NbMoS<sub>4</sub> (R3m, rhombohedral) was studied in GFN1-xTB (tight binding) (remark: doubtful: it relaxed to a cell whose proportions differ from the given one's by over 8%), where its mean density of states in a window of roughly ±0.2 eV centred on E<sub>F</sub> equals 0.748 states/eV per atom.

Within SCAN, Ir<sub>2</sub>Ga<sub>2</sub>Ge (P-3m1, trigonal) is found to have a mean density of states in a window of roughly ±0.2 eV centred on E<sub>F</sub> of 0.343 states/eV per atom.

Within LDA, NbAu (P4/mmm) (+2% biaxial strain in the (001) plane) is found to have a mean density of states in a window of roughly ±0.2 eV centred on E<sub>F</sub> of 0.786 states/eV per atom, a mean magnitude of the group velocity on the Fermi surface of 5.459 10⁵ m/s, a strain energy per atom of 6.160 meV/atom and an average in-plane stress (tensile positive) of 2.804 GPa.

ZrV<sub>2</sub>SiC<sub>4</sub> (P3m1, trigonal) (at the lattice parameters of ZrMo<sub>2</sub>SiC<sub>4</sub>) was studied in MS2, where its mean density of states in a window of roughly ±0.2 eV centred on E<sub>F</sub> equals 0.328 states/eV per atom, its spin polarisation in the vicinity of the Fermi level equals 68.04 % and its maximum spin magnetic moment on a single atom equals 1.109 Bohr magnetons.